DD-PBE0 on HSE06 geometries run on monoclinic HfO2 [P21/c], Ca on Hf's site next to Ta on Hf's site, charge 0, spin 1/2, about C1 symmetry, nucleus: Hf with 7 O at 2.04 to 2.26 Å, 3.98 Å from the atom with the most spin (remark: this charge is never the stable one) finished: integrated spin magnetization in the atom's Voronoi volume = 0.006 electrons
LAK with a full core hole on r2SCAN geometries run on amorphous Ga-Zn-O with Ga:Zn = 1:1, O atom (neighbours Ga at 1.84 Å (which has 4 O), Ga at 1.86 Å (4 O), Zn at 1.95 Å (4 O)), quenched sample #8, defects: none, rearranged to lower energy, broadening: 1 eV, energy calibration: measured ZnO peak (remark: not checked against measurements; a learned potential made the glass) finished: peak absorption cross section at the oxygen K edge (1st peak out of 3) = 0.96 Mb, absolute height of the 2nd of 3 peaks in the oxygen K-edge absorption spectrum = 1.25 Mb, photoabsorption cross-section σ at the 3rd of 3 O K-edge peaks = 0.37 Mb